r2SCAN+rVV10 run on Mo₅Si₃(101)/Ta₂AlC(0001) stack finished: work of separation = 5.00 J/m², shortest distance across = 2.49 Å, contact potential = -0.45 eV